Calculated properties

Calculations on orthorhombic Pbca (antipolar) Hf0.5Zr0.5O2 doped with Ca at a 3.12% cation-site fraction and O-deficient through 1.56% compensating and 1.56% uncompensated O-site vacancies (fully relaxed, single Zr16Hf15CaO62 SQS) with r2SCAN+rVV10 (remark: not checked against measurements) yield a computed electronic band gap (counting any defect levels) of 1.64 eV.
With HSE06 on r2SCAN+rVV10 geometries, we obtain for Si-substituted Pca2₁ ZrO2, 6.25% of cation sites (epitaxially strained to the (001) plane of the polar phase at -2% biaxial strain, in its own lowest-energy orientation, single Zr30Si2O64 SQS) (remark: not checked against measurements) a computed electronic band gap (counting any defect levels) of 5.45 eV.
Calculations on rutile TiO2 with 2 Sc_Ti and 1 V_O per 8-f.u. cell (coherent (110) epitaxy on MoO2, most stable of the configurations tested, Cm) with HSE06 on r2SCAN+rVV10 geometries (remark: not checked against measurements; for one orientation of the dopants) yield a computed electronic band gap of 4.20 eV.
Calculations on polar orthorhombic (Pca21) Hf0.5Zr0.5O2 with Sc on 6.25% of the cation sites and compensating vacancies on 1.56% of the O sites (clamped to the polar phase's (111) plane at 0% biaxial strain, in its own lowest orientation, one quasi-random Hf15Zr15Sc2O63 cell) with HSE06 on r2SCAN+rVV10 geometries (remark: not checked against measurements) yield a computed electronic band gap (counting any defect levels) of 5.03 eV.
Calculations on GaN, layered hexagonal, buckling suppressed by constraint, Gd dopant on 16.7% of cation sites (wz (0001) in-plane lattice, ε_∥ = -2%, 1 SQS, Ga40Gd8N48) with LDA (remark: the same calculation in HSE06 missed its lab check; 4f levels left out) yield a computed electronic band gap (counting any defect levels) of 1.50 eV.
Calculations on the rutile phase of TiO2 ((111) layer lattice-matched to SnO2 by in-plane strain, space group No. 9, Cc) with HSE06 on r2SCAN+rVV10 geometries (remark: not checked against measurements) yield a computed electronic band gap of 3.71 eV.
With HSE06, we obtain for wurtzite GaN with In on 25% of the cation sites (stress-free, one quasi-random Ga36In12N48 cell) (remark: this method missed its lab check) a computed electronic band gap (counting any defect levels) of 2.36 eV.
Calculations on HfO2:Pb (9.38 cat%) in the monoclinic P21/c phase with compensating V_O on 4.69% of sites (fully relaxed, single Hf29Pb3O61 SQS) with r²SCAN (remark: not checked against measurements) yield a computed electronic band gap (counting any defect levels) of 3.23 eV.
Calculations on the perovskite phase of CaTiO3 ((110) epilayer with 0% biaxial strain, sp. gr. P-1) with LDA (remark: not checked against measurements) yield a computed electronic band gap of 2.38 eV.
Calculations on P42/nmc-phase ZrO2 with 1.56% O-site vacancies left uncompensated (in-plane lattice fixed to that of the (111)-oriented polar phase under 0% biaxial strain, own lowest-energy orientation, Zr32O63 supercell) with r²SCAN (remark: not checked against measurements) yield a computed electronic band gap (counting any defect levels) of 1.61 eV.
With r2SCAN+rVV10, we obtain for a 5-layer stack of BN in Ab Bc Cb Ac Cb stacking (site order: bottom to top, uppercase = anion) (remark: not checked against measurements) a computed electronic band gap of 4.74 eV.
Calculations on monoclinic (P21/c) ZrO2 with Zn on 3.12% of the cation sites and W on 3.12% of the cation sites (stress-free, one quasi-random Zr30ZnWO64 cell) with HSE06 (remark: not checked against measurements) yield a computed electronic band gap (counting any defect levels) of 3.91 eV.
With HSE06 on r2SCAN+rVV10 geometries, we obtain for polar orthorhombic (Pca21) HfO2 with Al on 6.25% of the cation sites and compensating vacancies on 1.56% of the O sites (clamped to the polar phase's (111) plane at +1% biaxial strain, in its own lowest orientation, one quasi-random Hf30Al2O63 cell) (remark: not checked against measurements) a computed electronic band gap (counting any defect levels) of 5.33 eV.
With HSE06 on r2SCAN+rVV10 geometries, we obtain for polar orthorhombic (Pca21) HfO2 with La on 6.25% of the cation sites and F on 3.12% of the anion sites (stress-free, one quasi-random Hf30La2O62F2 cell, uniform polarization reversal with the polar and spacer layers swapping roles) a computed electronic band gap (at the transition state) of 6.54 eV.
Calculations on polar o-ZrO2 with 3.12% of the cations replaced by Ba and 1.56% of the O sites left vacant as compensation ((111)-oriented film at +3% biaxial strain, single Zr31BaO63 special quasirandom structure) with HSE06 on r2SCAN+rVV10 geometries (remark: not checked against measurements) yield a computed electronic band gap (counting any defect levels) of 5.29 eV.
With HSE06 on r2SCAN+rVV10 geometries, we obtain for rutile TiO2 with 1 Pb for Ti and 1 O vacancy in 8 formula units (lowest arrangement found, stress-free, space group Cm) (remark: not checked against measurements; the rutile cell is partly reconstructed) a computed electronic band gap of 3.57 eV.
Calculations on perovskite KTaO3 ((001) film at +3% biaxial strain, space group Amm2) with HSE06 on r2SCAN+rVV10 geometries (remark: not checked against measurements) yield a computed electronic band gap of 4.00 eV.
Calculations on the 8-formula-unit SrTiO3 perovskite supercell with 2 La substituted for Sr and 2 Sc for Ti (one quasi-random cell, stress-free, space group Cc) with HSE06 on r2SCAN+rVV10 geometries (remark: not checked against measurements) yield a computed electronic band gap of 3.81 eV.
Calculations on wurtzite AlN with 25% Mg and 12.5% Ta on the cation sublattice ((0001)-oriented film at -3% biaxial strain, single Al30Mg12Ta6N48 special quasirandom structure) with HSE06 on r2SCAN+rVV10 geometries (remark: this method missed its lab check) yield a computed electronic band gap (counting any defect levels) of 2.55 eV.
Calculations on perovskite SrTiO3 ((111) film at +1% biaxial strain, space group Cc) with r2SCAN+rVV10 (remark: not checked against measurements) yield a computed electronic band gap of 2.43 eV.
Calculations on Al0.67Sc0.33N, layered hexagonal, buckling suppressed by constraint, Ga dopant on 8.33% of cation sites (wz (0001) in-plane lattice, ε_∥ = 0%, 1 SQS, Al28Sc16Ga4N48) with PBEsol (remark: the same calculation in HSE06 missed its lab check) yield a computed electronic band gap (counting any defect levels) of 1.45 eV.
Calculations on wurtzite GaN with Zn on 8.33% of the cation sites and Nb on 4.17% of the cation sites (stress-free, one quasi-random Ga42Zn4Nb2N48 cell) with HSE06 (remark: this method missed its lab check) yield a computed electronic band gap (counting any defect levels) of 3.00 eV.
With HSE06 on r2SCAN+rVV10 geometries, we obtain for wurtzite AlN with Ca on 16.7% of the cation sites and Ti on 16.7% of the cation sites ((0001) film at +2% biaxial strain, one quasi-random Al32Ca8Ti8N48 cell) (remark: this method missed its lab check) a computed electronic band gap (counting any defect levels) of 2.50 eV.
With HSE06 on r2SCAN+rVV10 geometries, we obtain for wurtzite AlN with B on 8.33% of the cation sites, with the dopants confined to every second basal plane (stress-free, Al44B4N48 cell, lowest unconstrained path found for polarization reversal in 48 formula units) a computed electronic band gap (at the transition state) of 5.26 eV.